{"formula": "AgBaPdZn", "case": "film with its surfaces parallel to the (11-20) planes, ≈9 Å thick, Ag → Au substitution at the outermost Ag sites", "xc": "mBEEF", "density of states within about 0.2 eV of the Fermi energy [states/eV per atom]": 0.353}
{"formula": "D022 TaNi3", "sg": "I4/mmm", "case": "(100) surface, 7.2 Å film", "xc": "vdW-DF2", "density of states within about 0.2 eV of the Fermi energy [states/eV per atom]": 0.978}
{"formula": "(101)-oriented tetragonal Cu4Ni2Y surface", "sg": "I4/mmm", "case": "11.3 Å slab", "xc": "LDA", "density of states within about 0.2 eV of the Fermi energy [states/eV per atom]": 0.582}
{"formula": "FeIr2Ni8", "sg": "C2/m", "case": "(001) surface, 10.9 Å film", "xc": "PBEsol", "density of states within about 0.2 eV of the Fermi energy [states/eV per atom]": 1.404, "spin polarisation near the Fermi level [%]": -35.79, "largest local magnetic moment (spin contribution) [μ_B]": 2.853}
{"formula": "(100)-oriented tetragonal Au5Pd4 surface", "sg": "I4/mmm", "case": "8.5 Å slab", "xc": "HSE03", "density of states within about 0.2 eV of the Fermi energy [states/eV per atom]": 0.450}
{"formula": "(0001)-oriented rhombohedral Fe2MnNi2 surface", "sg": "R-3m", "case": "8.0 Å slab", "xc": "HSE06", "density of states within about 0.2 eV of the Fermi energy [states/eV per atom]": 0.226, "spin polarisation near the Fermi level [%]": 13.02, "largest local magnetic moment (spin contribution) [μ_B]": 4.051}
{"formula": "tetragonal GePt2SrZn", "sg": "I-4m2", "xc": "BEEF-vdW", "density of states within about 0.2 eV of the Fermi energy [states/eV per atom]": 0.519}
{"formula": "NpCu2Ge2", "sg": "I4/mmm", "xc": "HSE06", "density of states within about 0.2 eV of the Fermi energy [states/eV per atom]": 0.494, "spin polarisation near the Fermi level [%]": 67.52, "largest local magnetic moment (spin contribution) [μ_B]": 3.561, "measured": "ordered moment 1.2 μB (ThCr2Si2 type, for Np)"}
{"formula": "(010)-oriented monoclinic NbRh surface", "sg": "P21/m", "case": "9.1 Å slab", "xc": "HSE06", "density of states within about 0.2 eV of the Fermi energy [states/eV per atom]": 0.805}
{"formula": "(110)-oriented tetragonal HfZn3Zr2 surface", "sg": "P4/mmm", "case": "9.3 Å slab", "xc": "r2SCAN", "density of states within about 0.2 eV of the Fermi energy [states/eV per atom]": 0.773}
{"formula": "AuBaSn", "case": "film with its surfaces parallel to the (11-20) planes, ≈12 Å thick, Sn → Ge substitution at the outermost Sn sites", "xc": "HSE06", "density of states within about 0.2 eV of the Fermi energy [states/eV per atom]": 0.479}
{"formula": "hexagonal GeN2SiV4", "sg": "P-6m2", "xc": "LDA", "density of states within about 0.2 eV of the Fermi energy [states/eV per atom]": 0.840}
{"formula": "(100)-oriented tetragonal AuGeLaZn2 surface", "sg": "I4mm", "case": "8.5 Å slab", "xc": "HSE06", "density of states within about 0.2 eV of the Fermi energy [states/eV per atom]": 0.361}
{"formula": "(110)-oriented monoclinic GaGe4Ni2Sc4 surface", "sg": "C2/m", "case": "7.6 Å slab", "xc": "HSE12s", "density of states within about 0.2 eV of the Fermi energy [states/eV per atom]": 0.484}
{"formula": "(110)-oriented cubic IrMgRuSn surface", "sg": "F-43m", "case": "4.4 Å slab", "xc": "LDA", "density of states within about 0.2 eV of the Fermi energy [states/eV per atom]": 1.144}
{"formula": "tetragonal AgAuZr4", "sg": "P4/mmm", "xc": "PBEsol", "density of states within about 0.2 eV of the Fermi energy [states/eV per atom]": 0.595}
{"formula": "trigonal AuBiCuSn", "sg": "P3m1", "xc": "PBEsol", "density of states within about 0.2 eV of the Fermi energy [states/eV per atom]": 0.440}
{"formula": "V4ZnAlC2", "sg": "P-6m2", "xc": "LDA", "density of states within about 0.2 eV of the Fermi energy [states/eV per atom]": 0.585}
{"formula": "ScNiC2", "sg": "P4/nmm", "case": "(100) surface, 6.7 Å film", "xc": "r²SCAN+rVV10", "density of states within about 0.2 eV of the Fermi energy [states/eV per atom]": 0.474}
{"formula": "MgRhZn", "sg": "I4/mmm", "case": "(001) surface, 6.8 Å film", "xc": "r²SCAN-L", "remark": "doubtful", "density of states within about 0.2 eV of the Fermi energy [states/eV per atom]": 0.317}
{"formula": "La2Sc", "sg": "R32", "case": "(10-10) surface, 3.6 Å film", "xc": "LDA", "density of states within about 0.2 eV of the Fermi energy [states/eV per atom]": 2.430}
{"formula": "(11-20)-oriented trigonal Cu2Ga2MgSc surface", "sg": "P-3m1", "case": "10.6 Å slab", "xc": "HISS+SOC", "density of states within about 0.2 eV of the Fermi energy [states/eV per atom]": 0.382}
{"formula": "(10-10)-oriented hexagonal Al3CuLa3Pd2 surface", "sg": "P-62m", "case": "12.5 Å slab", "xc": "BLYP", "density of states within about 0.2 eV of the Fermi energy [states/eV per atom]": 0.710}
{"formula": "(100)-oriented monoclinic Al3Cu7 surface", "sg": "C2/m", "case": "6.4 Å slab", "xc": "PBEsol", "remark": "doubtful", "density of states within about 0.2 eV of the Fermi energy [states/eV per atom]": 0.430}